DFT results

HSE06 on r²SCAN geometries gives an O atom (bonded to 1 In, 1 Ga and 2 Zn; 2.85 Å from the defect) at an O vacancy (charge 0; the missing O was bonded to 1 In, 1 Ga and 2 Zn; nearest metals Zn at 1.7 Å, Ga at 1.8 Å, Zn at 2.3 Å, In at 2.4 Å and Zn at 2.9 Å) in melt-quenched amorphous InGaZnO₄ (quench rate 3 K/ps) (remark: such values missed their lab check; a learned potential made the glass) a quadrupole coupling C_Q of ¹⁷O of -1.62 MHz.